## third transition state in the aqueous cleavage of the B-N bond of B(NH2)2-NHB(NH2)2 (a cluster model of boron nitride) by water, 3 further explicit waters, in pure water, associative path; at this point: H transfer
B3LYP-D4/C-PCM results
B–N_LG distance (LG: leaving group): 1.636 Å
imaginary frequency (absolute value): 988 1/cm